Compound	System	Functional	Remark	a-axis soft-mode frequency [cm-1]	Soft TO mode frequency for E ∥ b [cm-1]	Frequency of the c-polarised soft phonon [cm-1]	Δε_soft/ε_ion along a	Δε_soft/ε_ion along b	Δε_soft/ε_ion along c
SrTiO3 (perovskite, 4 f.u. cell, 1 La in place of Sr, 1 Al in place of Ti)	lowest-energy configuration found, (001) film under -3% biaxial strain, space group P2, pseudocubic axes with a ≤ b	DFT-PBEsol	the same calculation in r2SCAN+rVV10 missed its lab check; for one orientation of the dopants; r2SCAN+rVV10 missed a lab check of how strain shifts anatase's soft mode; omits the quantum motion that keeps real SrTiO3 non-polar	188	155	100	0.40	0.20	0.66
perovskite polymorph of LaYO3	SG Pnma, σ_ij = 0, pseudocubic a ≤ b ≤ c	DFT (LDA)	the same calculation in r2SCAN+rVV10 missed its lab check	137	137	68	0.28	0.28	0.81
8-formula-unit anatase TiO2 cell containing 2 Y_Ti and 2 Cl_O	most stable of the configurations tested, unstressed P-1 structure, axes as in ideal anatase with a ≤ b	DFT (LDA)	the same calculation in r2SCAN+rVV10 missed its lab check; functionals give different forms of the anatase cell	141	141	96	0.12	0.20	0.13
anatase TiO2 with 1 Ca for Ti and 2 interstitial H in 8 formula units	lowest arrangement found, stress-free, space group P1, the ideal anatase cell's axes a ≤ b	DFT-PBEsol	the same calculation in r2SCAN+rVV10 missed its lab check; the cell is polar, so this may be a frozen ferroelectric's response	263	115	259	0.15	0.25	0.25
perovskite polymorph of NaTaO3	SG Pnma, σ_ij = 0, pseudocubic a ≤ b ≤ c	DFT (LDA)	the same calculation in r2SCAN+rVV10 missed its lab check; the soft mode is very sensitive to the pseudopotentials	100	100	111	0.43	0.43	0.84
periodically repeated stack of (001)-oriented TiO2 and ZrO2 layers on a common anatase lattice	period of 2 + 2 cation planes, relaxed to zero stress, P21/m symmetry, axes a ≤ b referred to the ideal anatase cell	DFT (LDA)	the same calculation in r2SCAN+rVV10 missed its lab check	50	161	283	0.23	0.18	0.12
anatase TiO2	(101) film at -0.5% biaxial strain, space group C2/m, the ideal anatase cell's axes	DFT (LDA)	the same calculation in r2SCAN+rVV10 missed its lab check; r2SCAN+rVV10 missed a lab check of how strain shifts anatase's soft mode	232	250	350	0.77	0.72	1
Ruddlesden-Popper Sr3Ti2O7 with 2 La for Sr and 2 Al for Ti in 2 formula units	lowest arrangement found, stress-free, space group P21/m, the ideal Ruddlesden-Popper cell's axes a ≤ b	DFT-PBEsol	the same calculation in r2SCAN+rVV10 missed its lab check; its symmetry isn't settled	152	152	197	0.28	0.28	0.48
rutile TiO2	(110) film clamped to the lattice of SnO2, space group Ima2, the ideal rutile cell's axes a ≤ b	DFT-PBEsol	the same calculation in r2SCAN+rVV10 missed its lab check; the cell is polar, so this may be a frozen ferroelectric's response; r2SCAN+rVV10 missed a lab check of how strain shifts anatase's soft mode; undoped rutile TiO2 comes out much too soft	138	138	48	0.68	0.68	0.47
a (110) superlattice of rock-salt SrO and BaO	2 and 1 cation planes in turn, stress-free, space group Immm, pseudocubic axes a ≤ b	DFT (LDA)	the same calculation in r2SCAN+rVV10 missed its lab check	67	67	134	0.36	0.36	0.75
rutile cell of 8 TiO2 formula units in which tin replaces 5 of the titanium atoms	single quasi-random configuration, unstressed, Imm2 (No. 44), undistorted rutile cell axes, a ≤ b	DFT (LDA)	the same calculation in r2SCAN+rVV10 missed its lab check; the cell is polar, so this may be a frozen ferroelectric's response; undoped rutile TiO2 comes out much too soft	72	72	342	0.47	0.47	0.39
anatase TiO2 with 4 Ge for Ti in 8 formula units	one quasi-random cell, stress-free, space group P2221, the ideal anatase cell's axes a ≤ b	DFT (LDA)	the same calculation in r2SCAN+rVV10 missed its lab check	295	295	438	0.18	0.18	0.81
rutile TiO2 with 2 Ti replaced by Al and 1 oxygen vacancy in a supercell of 8 formula units	(110) film with in-plane lattice fixed to RuO2, most favorable arrangement found, space group Cm, No. 8, a ≤ b in the ideal rutile frame	DFT-PBEsol	the same calculation in r2SCAN+rVV10 missed its lab check; the cell is polar, so this may be a frozen ferroelectric's response; r2SCAN+rVV10 missed a lab check of how strain shifts anatase's soft mode; undoped rutile TiO2 comes out much too soft	248	248	132	0.18	0.18	0.26
anatase-phase TiO2 with 1 Be substituted for Ti and 1 O atom removed in a cell of 8 formula units	most stable configuration found, fully relaxed cell, P1 symmetry, ideal anatase axes with a ≤ b	DFT-PBEsol	the same calculation in r2SCAN+rVV10 missed its lab check	237	200	411	0.09	0.12	0.29
perovskite polymorph of BaZrO3	(001) layer biaxially strained by -1%, I4/mcm space group, pseudocubic a axis no longer than b	DFT (LDA)	the same calculation in r2SCAN+rVV10 missed its lab check; r2SCAN+rVV10 missed a lab check of how strain shifts anatase's soft mode	123	123	134	0.45	0.45	0.45
Ruddlesden-Popper Sr2TiO4 with 1 K for Sr and 1 Ta for Ti in 4 formula units	lowest arrangement found, stress-free, space group Pmm2, the ideal Ruddlesden-Popper cell's axes a ≤ b	DFT-PBEsol	the same calculation in r2SCAN+rVV10 missed its lab check; the cell is polar, so this may be a frozen ferroelectric's response	72	72	351	0.15	0.15	0.49
rutile TiO2 with 1 Al_Ti and 1 H_i per 8-f.u. cell	lowest-energy ordering identified, epitaxial (001) film strained biaxially by -2%, P1, parent rutile axes with a ≤ b	r2SCAN+rVV10	this method missed its lab check; r2SCAN+rVV10 missed a lab check of how strain shifts anatase's soft mode; undoped rutile TiO2 comes out much too soft	55	55	110	0.23	0.26	0.14
rutile TiO2	(100) film clamped to the lattice of RhO2, space group Pnn2, the ideal rutile cell's axes	DFT (LDA)	the same calculation in r2SCAN+rVV10 missed its lab check; the cell is polar, so this may be a frozen ferroelectric's response; r2SCAN+rVV10 missed a lab check of how strain shifts anatase's soft mode; undoped rutile TiO2 comes out much too soft	153	164	186	0.94	0.93	0.99
layered Ruddlesden-Popper perovskite Sr4Ti3O10	(001) film at 0% biaxial strain, space group Cmce, the ideal Ruddlesden-Popper cell's axes a ≤ b	r2SCAN+rVV10	this method missed its lab check; its symmetry isn't settled; r2SCAN+rVV10 missed a lab check of how strain shifts anatase's soft mode	72	72	181	0.25	0.25	0.30
SrTiO3 (perovskite, 8 f.u. cell, 2 La in place of Sr, 2 Ga in place of Ti)	Cm structure, one quasi-random supercell, no external stress, pseudo-cubic axes a, b, c from shortest to longest	DFT-PBEsol	the same calculation in r2SCAN+rVV10 missed its lab check; functionals disagree on whether it's polar; the cell is polar, so this may be a frozen ferroelectric's response; omits the quantum motion that keeps real SrTiO3 non-polar	59	27	27	0.82	0.18	0.18
perovskite polymorph of SrTiO3	(111) film clamped to the lattice of SrRuO3, space group C2/c, pseudocubic axes a ≤ b ≤ c	DFT (LDA)	the same calculation in r2SCAN+rVV10 missed its lab check; functionals disagree on whether it's polar; its symmetry isn't settled; r2SCAN+rVV10 missed a lab check of how strain shifts anatase's soft mode; omits the quantum motion that keeps real SrTiO3 non-polar	17	17	17	0.78	0.88	0.88
perovskite polymorph of BaTiO3	(111) film clamped to the lattice of SrRuO3, space group R3m, pseudocubic axes a ≤ b ≤ c	DFT-PBEsol	the same calculation in r2SCAN+rVV10 missed its lab check; the cell is polar, so this may be a frozen ferroelectric's response; r2SCAN+rVV10 missed a lab check of how strain shifts anatase's soft mode	177	177	177	0.17	0.17	0.72
perovskite SrTiO3:Ca (4 Ca_Sr per 8 f.u.)	one quasi-random cell, (001) film at -3% biaxial strain, space group P42mc, pseudocubic axes a ≤ b	DFT-PBEsol	the same calculation in r2SCAN+rVV10 missed its lab check; the perovskite cell's tilts and polarity may come from its cation order; for one orientation of the dopants; the cell is polar, so this may be a frozen ferroelectric's response; r2SCAN+rVV10 missed a lab check of how strain shifts anatase's soft mode; omits the quantum motion that keeps real SrTiO3 non-polar	79	79	54	0.27	0.27	0.39
MgO in the rock-salt structure with Be occupying 2 of the 16 Mg sites in the cell	one quasi-random supercell, film orientation: (001), biaxial strain: +2%, space group: P1, pseudocubic axes: a ≤ b	DFT (LDA)	the same calculation in r2SCAN+rVV10 missed its lab check; r2SCAN+rVV10 missed a lab check of how strain shifts anatase's soft mode	400	377	486	0.10	0.25	0.22